First-principles data

SrCu3 [No. 166], (11-20) surface plane, 8.3 Å film by r2SCAN → work function 3.40 eV
MnFeGe [No. 59], (010) surface plane, 9.4 Å film by PBEsol → work function 4.58 eV
PtAg5, (10-10) surface slab, about 13 Å thick ({11-20} on the underlying hexagonal axes) by GAM → work function 4.11 eV
CeSb [No. 225], (001) surface plane, 12.5 Å film by PBEsol → work function 3.68 eV
Ag8Zn2Ga [C2/m], (001) surface, 12.2 Å film by SOGGA → work function 4.16 eV
ZrTiSiGe [No. 6], (010) surface plane, 5.5 Å film by PBEsol → work function 3.92 eV
MgRh3In2 [P-3m1], (10-10) surface, 7.7 Å film by MVS (remark: doubtful) → work function 4.28 eV
W5Ag3 [Immm], (100) surface, 5.0 Å film by HSE06 (remark: doubtful: the cell's symmetry or starting geometry may have kept it from a lower structure) → work function 4.01 eV
La6In2N [No. 225], (111) surface plane, 11.6 Å film by r²SCAN+SOC → work function 3.01 eV
Ag9Cu [No. 123], (101) surface plane, 11.3 Å film by HSE06 → work function 4.04 eV
RhPt2Al3 [No. 123], (110) surface plane, 10.3 Å film by PBEsol → work function 4.92 eV
YNi2Ga [R-3m], (10-10) surface, 11.8 Å film by r2SCAN → work function 3.67 eV
V3Mo2Rh [No. 123], (101) surface plane, 11.5 Å film by LDA → work function 3.48 eV
Au2In [No. 140], (101) surface plane, 11.4 Å film by LDA → work function 4.75 eV
Ni2CuAl4 [No. 160], (11-20) surface plane, 5.5 Å film by HSE06 → work function 4.37 eV
Nb2MoCo [No. 123], (110) surface plane, 6.7 Å film by r2SCAN (remark: doubtful) → work function 4.58 eV
BaAu2Sn [R-3m], (10-10) surface, 8.2 Å film by r²SCAN+SOC → work function 3.36 eV
Cu8Sb, (110) surface slab, about 11 Å thick, with Au for the outermost Cu by LDA → work function 5.56 eV
La2AuAl6Ge4 [No. 166], (10-11) surface plane, 3.7 Å film by PBEsol → work function 4.15 eV
Nb2V3Al [No. 194], (10-10) surface plane, 4.2 Å film by r²SCAN+rVV10 → work function 3.65 eV
Ba2SrIn [No. 82], (110) surface plane, 10.0 Å film by rev-vdW-DF2 → work function 2.29 eV
Sc5FeZn4 [No. 123], (110) surface plane, 6.8 Å film by PBEsol → work function 3.88 eV
CuIn6Sb2 [No. 189], (10-10) surface plane, 13.6 Å film by PBEsol → work function 4.18 eV
ZrCoSi [No. 129], (100) surface plane, 5.6 Å film by r2SCAN → work function 3.89 eV